DFT results

| Compound | Space group | Case | Theory | Remark | Result |
|---|---|---|---|---|---|
| Fr2CdSe2 | Ibam | neutral Se vacancy, 30-atom cell, from the pure elements | r2SCAN+D3(BJ)-ATM | doubtful: it includes the strain energy of another functional's geometry | formation energy 3.2 eV |
| tetragonal MgRh2NiC | P4/mmm, tetragonal | Co dopant on a Rh site, on 1 of 12 sublattice sites | HSE | - | density of states within about 0.4 eV of the Fermi level 0.165 states/eV per atom |
| tetragonal InSbTe2 | P4/mmm, tetragonal | Pb dopant on a Sb site, on 1 of 8 sublattice sites | r²SCAN | - | substitution energy -0.6 eV |
| rhombohedral AgInSe2 | R-3m, rhombohedral | - | HSE | - | density of states within about 0.4 eV of the Fermi level 0.148 states/eV per atom |
| MgCdS2 | Pmmn | (010) surface, 15.9 Å film | HSE | - | calculated band gap 2.3 eV |
| Cd3Hg2S4Se | I-4m2 | - | Stillinger-Weber (force field) | - | lowest optical phonon at the zone centre (negative if imaginary) 49.25 cm⁻¹ |
| tetragonal LaRuPdSi2 | I-4m2, tetragonal | Zr dopant on a La site, on 1 of 9 sublattice sites | GGA-PBEsol | - | density of states within about 0.4 eV of the Fermi level 0.533 states/eV per atom |
| PtTa2S4Se2 | - | 2D form | GGA-PBEsol | - | work function 5.2 eV |
| orthorhombic CaCu2O4 | Pmna, orthorhombic | S dopant on an O site (site 1 of 2), on 1 of 16 sublattice sites | GGA-PBEsol | - | calculated widest gap near the Fermi level 0.691 eV; calculated gap between filled and empty levels 0.691 eV |
| Bi2SSe2 | Cm | - | rVV10 | - | shear modulus (Hill average) 21.71 GPa; Young's modulus (Hill average) 54.77 GPa; Poisson's ratio (Hill average) 0.261 |
| ScGaNb2O8 | P-1 | - | CAM-B3LYP | - | calculated band gap 8.1 eV |
| tetragonal RbAgBr3 | I4/m, tetragonal | - | PET-OMat-S (machine-learned potential) | - | volume 33 Å³ per atom |
| rhombohedral MgZn6Se7 | R3m, rhombohedral | neutral H interstitial, 42-atom host supercell | r2SCAN+D3(BJ)-ATM | doubtful: the moment doesn't fit the electron count, so bands are partly filled on this k-mesh | net spin moment of the cell 0.726 μB; largest spin moment on one atom 0.109 μB |
| monoclinic SnReS3Se | C2/m, monoclinic | - | vdW-DF | - | density of states within about 0.4 eV of the Fermi level 0.255 states/eV per atom |
| trigonal MgCdSSe | P3m1, trigonal | As dopant on a S site (site 3 of 3), on 1 of 9 sublattice sites | GGA-PBEsol | - | net spin moment of the cell 1 μB; largest spin moment on one atom 0.323 μB |
| monoclinic Ti3C2O(010) | C2/m, monoclinic | 13.6 Å thick film | HSE | - | density of states within about 0.2 eV of the Fermi level 0.285 states/eV per atom |
| tetragonal CsO4Br(001) | I41/amd, tetragonal | 11.1 Å thick film | r²SCAN | - | calculated smallest direct gap 4.395 eV |
| orthorhombic Sr3Cu3Zn8 | Immm, orthorhombic | - | SevenNet-l3i5 (machine-learned potential) | - | formation energy -0.2 eV per atom |
| cubic MgPtCuIn(110) | F-43m, cubic | 6.7 Å thick film | HSE | - | density of states within about 0.2 eV of the Fermi level 0.362 states/eV per atom |
| orthorhombic Cu2GeS2Se | Imm2, orthorhombic | - | HSE | doubtful: it includes the strain energy of another functional's geometry | formation energy -0.4 eV per atom |
| orthorhombic PbO(001) | P212121, orthorhombic | 13.0 Å thick film | HSE | - | mean distance to the nearest neighbour 2.186 Å; distance between the film's outermost nuclei 10.86 Å; shortest distance between two atoms 2.128 Å |
| tetragonal PtPd5Ag4 | P4/mmm, tetragonal | - | MACE-MPA-0 (machine-learned potential) | - | volume 16 Å³ per atom |
| InBiO2 | P63/mmc | (10-10) surface, 5.8 Å film | HSE | - | work function 3.8 eV |
| triclinic ZrSe2Br2 | P-1, triclinic | 2D form, thickness 1 layer | HSEsol | - | electron affinity 4.2 eV |
| 2H-NbS2 | P63/mmc, hexagonal | - | GFN1-xTB (tight binding) | doubtful: it relaxed to a cell whose proportions differ from the given one's by over 8% | density of states within about 0.4 eV of the Fermi level 1.017 states/eV per atom |
| monoclinic ordered PdSe0.5S1.5(100) | P21, monoclinic | 5.8 Å thick film | GGA-PBEsol | - | surface energy 0.4 J/m² |
| hexagonal Mg3Ir2CuIn3 | P-62m, hexagonal | - | PET-MAD-S 1.6 (machine-learned potential) | - | formation energy -0.3 eV per atom |
| Pd9Ni2Te | P4/mmm | neutral Pd-on-Ni antisite, 24-atom cell | GGA-PBEsol | doubtful | net spin moment of the cell 4.366 μB |
| monoclinic Sc3Zr | C2/m, monoclinic | Nb dopant on a Sc site (site 1 of 3), on 1 of 24 sublattice sites | GGA-PBEsol | - | substitution energy 0.3 eV |
| monoclinic ordered Sb3Te0.5Se1.5 | Pm, monoclinic | - | GGA-PBEsol | - | volume 28 Å³ per atom |
| Ca3FeN3 | Cmcm | - | GGA-PBEsol | - | lowest optical phonon at the zone centre (negative if imaginary) 115.1 cm⁻¹ |
| hexagonal CaHg2(11-20) | P6/mmm, hexagonal | 9.8 Å thick film | HSEsol | - | calculated band gap 0.0 eV |